Simulation summary

Si0.56B0.32Zn0.12O1.72 glass by r²SCAN+rVV10 (remark: a learned potential made the glass) → density 2.413 g/cm³, Young's modulus 54.1 GPa, mean coordination of the cations 3.69, mean bond length 1.602 Å, formation energy -2.70 eV/atom
amorphous Hf54Si31Ta15 oxide by r2SCAN (remark: a learned potential made the glass) → static dielectric constant 11.7
amorphous Si62Al22Ba16 oxynitride with 52% N by r2SCAN (remark: a learned potential made the glass) → static dielectric constant 8.89
Sb0.05Te0.65S0.3 glass by r²SCAN with HSE06's shift (remark: a learned potential made the glass) → refractive index at 1550 nm 4.358
Ge0.35Sb0.29Se0.36 glass by r²SCAN+rVV10 (remark: a learned potential made the glass) → density 5.239 g/cm³, Young's modulus 31.2 GPa, mean coordination 3.05, mean bond length 2.593 Å, formation energy -0.0376 eV/atom
amorphous Si86Mg14 oxynitride with 69% N by r²SCAN with HSE06's shift (remark: a learned potential made the glass) → theoretical Tauc gap 4.77 eV, refractive index at 633 nm 1.882
amorphous aluminum niobium oxide (Nb/(Al+Nb) = 0.44) by r2SCAN (remark: a learned potential made the glass) → static dielectric constant 13.1
silicon magnesium oxynitride glass (Mg/(Si+Mg) = 0.43, N/(N+O) = 0.39) by r²SCAN+rVV10 (remark: a learned potential made the glass) → density 2.883 g/cm³, Young's modulus 145 GPa, mean coordination of the cations 4.36, mean bond length 1.875 Å, formation energy -2.22 eV/atom
Si-C-N-B glass (23 at.% C, 10 at.% N and 5 at.% B, balance Si, density 2.664 g/cm³) by r²SCAN+rVV10 (remark: a learned potential made the glass) → Young's modulus 185 GPa, mean bond length 2.031 Å, formation energy 0.0580 eV/atom, pressure -2.3 GPa
Ga0.27Ge0.11Se0.62 glass by r²SCAN+rVV10 (remark: a learned potential made the glass) → density 4.651 g/cm³, Young's modulus 32.9 GPa, mean coordination 3.03, mean bond length 2.425 Å, formation energy -0.464 eV/atom
amorphous Sb35Ge26Se39 by r²SCAN with HSE06's shift (remark: a learned potential made the glass) → refractive index at 1550 nm 4.176
amorphous Si54Zn34Ge12 oxide by r2SCAN (remark: a learned potential made the glass) → static dielectric constant 6.35